Calculated properties

- Ti5W3C4 (R3m, No. 160), +1% biaxial strain parallel to (0001), zero out-of-plane strain: PET-MAD-S 1.6 (machine-learned potential) energy relative to the unstrained cell 3.663 meV/atom, mean in-plane stress, positive in tension 4.505 GPa
- Cd3ZnS4 (P-43m), +4.5% shear strain between [001] and [110]: GGA-PBEsol energy relative to the unstrained cell 4.409 meV/atom, shear stress 1.355 GPa
- MoSSe, two-dimensional structure, both in-plane lattice constants changed by +1%: GGA-PBE energy relative to the unstrained cell 2.594 meV/atom, mean in-plane stress, positive in tension 1.433 N/m
- Mg4HfSiO8 (C2/m), -1% uniaxial strain along [010]: GGA-PBE energy relative to the unstrained cell 0.646 meV/atom, uniaxial stress, positive in tension -1.719 GPa
- Ga3AlO6 (Cm, No. 8), under uniaxial strain of +3.6% in the [100] direction: GFN1-xTB (tight binding) energy relative to the unstrained cell 4.748 meV/atom, uniaxial stress, positive in tension 3.725 GPa
- Sr2HfTiO6 (Amm2, No. 38), under uniaxial strain of -3% in the [010] direction: GGA-PBEsol energy relative to the unstrained cell 9.148 meV/atom, uniaxial stress, positive in tension -7.422 GPa
- alpha-Si3N4 (P31c), -3% biaxial strain in the (0001) plane, other dimensions held: GFN1-xTB (tight binding) energy relative to the unstrained cell 29.14 meV/atom, mean in-plane stress, positive in tension -14.30 GPa
- B20 RhSn, under uniaxial strain of +0.5% in the [110] direction: PET-MAD-S 1.6 (machine-learned potential) energy relative to the unstrained cell 0.218 meV/atom, uniaxial stress, positive in tension 0.792 GPa
- CdSnTe2 (Cmmm, No. 65), applied [010]–[001] shear of +3%: DFT-LDA energy relative to the unstrained cell 1.345 meV/atom, shear stress 0.510 GPa
- Si9C (Imm2, No. 44), applied [001]–[010] shear of +2.25%: GFN1-xTB (tight binding) energy relative to the unstrained cell 2.077 meV/atom, shear stress 1.519 GPa
- In3GaN3As (P3m1, No. 156), -1% equibiaxial strain in (11-20): SevenNet-0 (machine-learned potential) (remark: doubtful: it relaxed to a cell whose proportions differ from the given one's by over 8%) energy relative to the unstrained cell 0.855 meV/atom, mean in-plane stress, positive in tension -0.777 GPa
- MnP-type iron(III) phosphide, -3% biaxial strain parallel to (010), zero out-of-plane strain: PET-OMat-S (machine-learned potential) energy relative to the unstrained cell 35.04 meV/atom, mean in-plane stress, positive in tension -17.28 GPa
- BaSrTi2O6 (BST 50/50) (R3m, No. 160), +2% biaxial strain parallel to (0001), zero out-of-plane strain: PET-OMAD-S (machine-learned potential) energy relative to the unstrained cell 9.811 meV/atom, mean in-plane stress, positive in tension 6.128 GPa
- 2H-aluminum monophosphide, under uniaxial strain of +3% in the [1-100] direction: r2SCAN+D3(BJ)-ATM energy relative to the unstrained cell 7.786 meV/atom, uniaxial stress, positive in tension 4.112 GPa
- Pd2TeSeS2 (Pc, No. 7), under uniaxial strain of +2.4% in the [001] direction: GGA-PBEsol (remark: doubtful: it relaxed to a cell whose proportions differ from the given one's by over 8%) energy relative to the unstrained cell 0.313 meV/atom, uniaxial stress, positive in tension 0.238 GPa
- Li2TaNbO6 (R3, No. 146), +3% biaxial strain parallel to (0001), zero out-of-plane strain: CHGNet 0.3.0 (machine-learned potential) energy relative to the unstrained cell 11.65 meV/atom, mean in-plane stress, positive in tension 4.827 GPa
- Ge3Si (P-6m2, No. 187), uniaxially strained by +3% along [0001], zero transverse strain: GFN1-xTB (tight binding) energy relative to the unstrained cell 8.339 meV/atom, uniaxial stress, positive in tension 3.616 GPa
- InCrO3 (R3c), +1% biaxial strain in the (10-10) plane: MACE-MPA-0 (machine-learned potential) energy relative to the unstrained cell 1.894 meV/atom, mean in-plane stress, positive in tension 2.615 GPa
- InGaO3 (R3c), +2% biaxial strain in the (10-10) plane: GGA-PBEsol energy relative to the unstrained cell 6.854 meV/atom, mean in-plane stress, positive in tension 5.151 GPa
- YCo3 (R-3m, No. 166), -2.4% biaxial strain parallel to (0001), zero out-of-plane strain: GGA-PBEsol (remark: doubtful) energy relative to the unstrained cell 17.17 meV/atom
- hexagonal diamond Si (P63/mmc), +2.4% uniaxial strain along [1-100]: SCC-DFTB (tight binding) energy relative to the unstrained cell 5.803 meV/atom, uniaxial stress, positive in tension 3.808 GPa
- LiPbAlBi2 (Pmmm), +2.4% biaxial strain in the (001) plane: GGA-PBEsol energy relative to the unstrained cell 2.236 meV/atom, mean in-plane stress, positive in tension 0.500 GPa
- Sr2HgB2O6 (R-3m, No. 166), -1% equibiaxial strain in (0001): r2SCAN meta-GGA energy relative to the unstrained cell 2.282 meV/atom, mean in-plane stress, positive in tension -2.540 GPa
- BaCaTi2O6 (P4mm, No. 99), -1% equibiaxial strain in (001): rigid-ion Morse (force field) (remark: doubtful: it relaxed to a cell whose proportions differ from the given one's by over 8%) energy relative to the unstrained cell 1.962 meV/atom, mean in-plane stress, positive in tension -2.634 GPa
- PtNiSi2 (Pmc21), -0.75% biaxial strain in the (001) plane: RPBE (remark: doubtful: it includes the strain energy of another functional's geometry) energy relative to the unstrained cell 3.388 meV/atom
- CoPt3Ge4 (Pm, No. 6), +0.75% equibiaxial strain in (001): SevenNet-l3i5 (machine-learned potential) energy relative to the unstrained cell 0.728 meV/atom, mean in-plane stress, positive in tension 0.943 GPa
- cubic perovskite barium metatitanate, -1.2% equibiaxial strain in (001): r2SCAN meta-GGA energy relative to the unstrained cell 4.424 meV/atom, mean in-plane stress, positive in tension -4.440 GPa
- La3In (P6_3/mmc, No. 194), -3.6% biaxial strain parallel to (10-10), zero out-of-plane strain: GGA-PBEsol (remark: doubtful) energy relative to the unstrained cell 26.63 meV/atom
- NaLaSn2O6 (I-42m, No. 121), -1% equibiaxial strain in (110): GGA-PBEsol energy relative to the unstrained cell 2.749 meV/atom, mean in-plane stress, positive in tension -3.208 GPa
- Cd4SeTe3 (P3m1, No. 156), -1% equibiaxial strain in (0001): bond-order (force field) energy relative to the unstrained cell 1.513 meV/atom, mean in-plane stress, positive in tension -0.759 GPa
- HfZrO4 (hafnium zirconate) (Pc, No. 7), under uniaxial strain of +1.6% in the [010] direction: MACE-MPA-0 (machine-learned potential) energy relative to the unstrained cell 2.482 meV/atom, uniaxial stress, positive in tension 4.209 GPa
- Ga5AlSb6 (P3m1), -0.75% biaxial strain in the (11-20) plane: PET-OMAD-S+D3(BJ) (machine-learned potential) energy relative to the unstrained cell 0.986 meV/atom, mean in-plane stress, positive in tension -0.777 GPa